Simulation summary

Zn2Te3O8 (space group C2/c), (001) surface, 5.8 Å film by HSE06@PBE -> electron affinity 2.18 eV